First-principles data

monoclinic NaLaCoWO6 in P21 by r2SCAN+U and HSE06 (remark: signs depend on the cell's orientation) -> piezoelectric stress coefficient (e14) -0.10 C/m², piezoelectric stress coefficient (e16) -0.08 C/m², piezoelectric stress coefficient (e21) -0.14 C/m², piezoelectric stress coefficient (e22) -0.68 C/m², piezoelectric stress coefficient (e23) -0.66 C/m², piezoelectric stress coefficient (e25) 0.11 C/m²
monoclinic ZnInGaSe2S2 in C2 by r2SCAN (remark: signs depend on the cell's orientation) -> piezoelectric stress coefficient (e14) -0.07 C/m², piezoelectric stress coefficient (e16) -0.17 C/m², piezoelectric stress coefficient (e21) -0.23 C/m², piezoelectric stress coefficient (e22) -0.01 C/m², piezoelectric stress coefficient (e23) 0.17 C/m², piezoelectric stress coefficient (e25) -0.05 C/m²
Ba3MgMo2O9 in C2 by r2SCAN+U and HSE06 (remark: signs depend on the cell's orientation) -> piezoelectric stress coefficient (e34) -0.25 C/m², piezoelectric stress coefficient (e36) 0.25 C/m²
orthorhombic Ca2AlRhO5 in Cmc21 by r2SCAN (remark: signs depend on the cell's orientation) -> piezoelectric stress coefficient (e15) 0.62 C/m², piezoelectric stress coefficient (e24) 0.09 C/m², piezoelectric stress coefficient (e31) 0.47 C/m², piezoelectric stress coefficient (e32) -0.12 C/m², piezoelectric stress coefficient (e33) 1.71 C/m²
monoclinic InB3O6 in C2 by r2SCAN (remark: signs depend on the cell's orientation) -> piezoelectric stress coefficient (e14) -0.40 C/m², piezoelectric stress coefficient (e16) -0.44 C/m², piezoelectric stress coefficient (e21) -0.34 C/m², piezoelectric stress coefficient (e22) -0.43 C/m², piezoelectric stress coefficient (e23) 0.13 C/m², piezoelectric stress coefficient (e25) -0.38 C/m²
trigonal LiMgAlH6 in P321 by r2SCAN (remark: signs depend on the cell's orientation) -> piezoelectric stress coefficient (e11) -0.02 C/m², piezoelectric stress coefficient (e14) -0.10 C/m²
BaAl2Te4 in I422 by r2SCAN+rVV10 and r2SCAN (remark: signs depend on the cell's orientation) -> piezoelectric stress coefficient (e14) -0.09 C/m²
HfTi2Pt4Sb4 in I-42m by r2SCAN (remark: signs depend on the cell's orientation) -> piezoelectric stress coefficient (e14) -0.20 C/m², piezoelectric stress coefficient (e36) -0.15 C/m²